First-principles data

Q: What does HSEsol give for Mg13Cd7Zn14SiSe35 (#1)?
A: The net magnetization is 0.0 μB per atom.

Q: What does r2SCAN+rVV10 give for ordered Hg0.25Zn0.75Te (#215)?
A: The net magnetization is 0.0 μB per atom.

Q: What does r2SCAN meta-GGA give for CuGa3P2Se2 (#115)?
A: The net magnetization is 0.0 μB per atom.

Task: estimate the r2SCAN meta-GGA result for LiMgGaP2 (Fdd2).
Answer: net magnetization 0.0 μB per atom

Q: What does r2SCAN+rVV10 give for Pd6Ge2Bi (#62)?
A: The net magnetization is 0.0 μB per atom.

Q: What does r2SCAN meta-GGA give for MnFe3SiSe2Cl2 (#156) (remark: the magnetic order is undecided)?
A: The net magnetization is 1.3 μB per atom.

Task: estimate the r2SCAN+D4 result for lanthanum fluoride (#194).
Answer: net magnetization 0.0 μB per atom

Q: What does r2SCAN meta-GGA give for B1 manganese(II) oxide?
A: The net magnetization is 0.0 μB per atom.